Computed values

With HSE06 ΔSCF on r²SCAN geometries, we obtain for a substitutional Ag impurity at the Ga site in CuAu-I ordered In$_{0.5}$Ga$_{0.5}$As (P$\bar{4}$m2) (In and Ga in alternate (001) planes (the real alloy is mostly random), charge -2, atom: As with 1 Ga at 2.41 Å, 1 Ag at 2.55 Å and 2 In at 2.58 Å, 2.5 Å from the defect) (remark: such values missed their lab check; one k-point can split like atoms by about 0.3 eV) an As 3d core-electron binding energy shift (ΔCEBE) relative to the pristine lattice of -0.92 eV.